DFT results

| Compound | Space group | Method | Remark | Formation energy referenced to the Imm2 phases of B<sub>3</sub>As<sub>2</sub>Sb and B<sub>3</sub>P<sub>2</sub>Sb [meV/atom] |
|---|---|---|---|---|
| As<sub>3</sub>B<sub>6</sub>PSb<sub>2</sub> | No. 1 | r2SCAN+D3(BJ)-ATM | doubtful: it includes the strain energy of another functional's geometry | 2.697 |